DFT results

| crystal | space group | functional | density of states N(E) averaged over approximately EF ± 0.2 eV [states/eV per atom] |
|---|---|---|---|
| NbCu2Al6 | Fmmm | DFT (PBEsol) | 0.415 |